First-principles data

[PBEsol] Sc5Si6 (P2/m): density of states within about 0.4 eV of the Fermi level = 0.445 states/eV per atom
[r2SCAN] Sc6PtSn2 (P31m): lattice constant a = 8.021 Å, lattice constant c = 3.645 Å